Compound & Symmetry & System & Functional & Remark & Result \\
\hline
Cs$_{2}$CdHgF$_{6}$ & Fm-3m, No. 225 & - & HSE06@PBE & - & calculated band gap E$_{g}$ 3.66 eV \\
tetragonal zirconium oxide sulfide & - & (001) in-plane biaxial strain of -1.5% & HSE06@PBE & - & calculated band gap E$_{g}$ 1.76 eV \\
α-Hg$_{3}$S$_{2}$Cl$_{2}$ & - & external pressure of 4 GPa & r2SCAN meta-GGA & without LO-TO splitting & top zone-centre optical mode 316 cm⁻¹ \\
Na$_{5}$Cr$_{2}$F$_{13}$ & C2/m, No. 12 & - & PBE+U & - & mean atomic volume 12.7 Å³ per atom \\
PbSi$_{3}$C$_{2}$Ge$_{2}$ & Pm, No. 6 & external pressure of 20 GPa & r2SCAN meta-GGA & - & density of states within about 0.2 eV of the Fermi energy 0.234 states/eV per atom \\
Sr2RuZrO6 & I4/m & - & MACE-MPA-0 (machine-learned potential) & without LO-TO splitting & top zone-centre optical mode 720 cm⁻¹ \\
ZrNb$_{2}$TaSi$_{8}$ & C222, No. 21 & - & PET-OMAD-S (machine-learned potential) & - & mean atomic volume 14.8 Å³ per atom \\
LiHfZr2 & Pmm2 & +0.75% uniaxial strain along [001] & MACE-MPA-0 (machine-learned potential) & - & mean atomic volume 21.6 Å³ per atom \\
Ga$_{5}$InAs$_{6}$ & Pmm2, No. 25 & - & DFT (PBEsol) & - & density 5.360 g/cm^3; average nearest-neighbour interatomic distance 2.465 Å; lattice constant a 4.050 Å; length of lattice vector b 12.18 Å; c lattice constant 5.736 Å; average distance from the In site to its 4 nearest neighbors 2.603 Å \\
Sn$_{2}$GeSe$_{6}$ & P-31m, No. 162 & (0001) in-plane biaxial strain of +2.4% & rev-vdW-DF2 & - & strain energy 9.159 meV/atom; mean biaxial stress (tension positive) 2.254 GPa \\
In4Te2SeS & P3m1 & -1% biaxial strain in the (0001) plane & PBE+D3(BJ) & - & strain energy 1.249 meV/atom; mean biaxial stress (tension positive) -0.655 GPa \\
ScCu$_{2}$InO$_{4}$ & P-3m1, No. 164 & +3% (0001) biaxial strain, out-of-plane dimension fixed & DFT (PBEsol) & - & strain energy 16.08 meV/atom \\